DFT results

According to r2SCAN + transition-state theory with a kT/h prefactor, a Si dangling bond (backed by two N and one O) near the interface of Si4O5N2 on Si(001) (4.1 Å into the amorphous Si4O5N2 from interface 1, total charge 0, reaction: Si-Cl + H2O → Si-OH + HCl) (remark: one path at one site in one model; an end point may not be fully relaxed; not checked against measurements) has a log10 of the zero-point-corrected reverse rate per second (at 125 °C) of 2.2 and a log10 of the zero-point-corrected reverse rate per second (at 400 °C) of 6.8.
At the PBEsol + spin-orbit coupling + Landauer transport level, the Σ13 (320)[001] symmetric tilt grain boundary in bcc Ta (remark: the same calculation in r2SCAN missed its lab check) shows a specific resistance of 0.577 fΩ m², a mean electron reflection probability of 50.4 % and a Landauer conductance per area of 0.8737 ×10¹⁵ S/m².
According to r2SCAN-D4//ωB97X-D3(BJ), the gas-phase dissociative ionization e⁻ + SbMe2(iPr) → SbMe2 + iPr⁺ + 2 e⁻ (remark: not checked against measurements) has a thermochemical threshold energy at 0 K of 9.40 eV.
According to r2SCAN+rVV10 with HSE06 band edges, Hf on Ge's site in α-GeSe (space group Pnma) (with the pure elements as reservoirs) (remark: not checked against measurements) has a formation energy with Fermi level in mid gap of -1.02 eV and a most stable charge with Fermi level in mid gap of 2 e.
At the LC-ωPBE-D3(BJ)/SMD//B3LYP-D4 level, the reaction between Si(CH₃)₂(NH₂)(NHSiH₃) and H₃PO₄ in aqueous solution giving Si(CH₃)₂(NH₂)(OP(O)(OH)₂) and SiH₃(NH₂) (un-ionized molecules at 1 M in pure water, without explicit solvation) (remark: checked against only a few measurements) shows a Gibbs energy of reaction at 25 °C of -78.1 kJ/mol.
At the transition-state theory on CCSD(T)//PBE0-D3(BJ) level, the gas-phase reaction CrO2Cl2 + H2O → CrO2Cl(OH) + HCl (remark: not checked against measurements; the program warned about an electronic state; the barrier from the reactants' complex may be much higher) shows a log10 of the rate per molecule in s⁻¹ under 100 Pa of the co-reactant (200 °C) of -5.9, a log10 of the rate per molecule in s⁻¹ under 100 Pa of the co-reactant (300 °C) of -4.3 and a log10 of the rate per molecule in s⁻¹ under 100 Pa of the co-reactant (400 °C) of -3.3.
At the r2SCAN ΔSCF level, an O atom (neighbours Ga at 1.80 Å (which has 4 O), Zn at 1.93 Å (4 O), Zn at 1.93 Å (4 O); 2.57 Å from the defect) at an O vacancy holding one H (charge +1; as H on metal; the missing O was bonded to 1 Ga and 2 Zn; nearest metals Ga at 1.6 Å, Zn at 2.0 Å, Zn at 2.1 Å, Zn at 3.4 Å and Ga at 3.6 Å) in InGaZnO₄ (amorphous, low density, 5.24 g/cm³) (remark: not checked against measurements; a learned potential made the glass; without the cell's charged background, about 0.2 eV higher per unit of positive charge) shows a core-level O 1s binding-energy shift (relative to its element's mean in the defect-free film) of 0.30 eV.
According to r²SCAN, a Ga atom (bonded to 4 O; 3.65 Å from the defect) at interstitial H (charge +1; as a hydroxyl; nearest metals Zn at 2.5 Å, Zn at 2.5 Å, In at 2.7 Å, Ga at 2.9 Å and Zn at 3.0 Å) in a-In–Ga–Zn–O with cation ratio In:Ga:Zn = 1:3:6 (remark: such values missed their lab check; a learned potential made the glass; the structure isn't a minimum in HSE06) has a quadrupole coupling C_Q of ⁷¹Ga of 17.0 MHz and a field-gradient asymmetry η of 0.23.